crystal  case  method  remark  E_form from bulk monoclinic P21/c and free molecular H₂O at 0 K [meV per cation]  E(parent bulk) − E(monoclinic P21/c bulk) [meV per cation]
freestanding (100)-oriented antipolar Pbca HfO₂ thin film with a thickness of 6 cation layers  indices for (a, b, c) = (10.0, 5.2, 5.0) Å, 4 H₂O(ads) per 26 Å² on each side  PBEsol on r2SCAN+rVV10 geometries  not checked against measurements  -248.5  42.3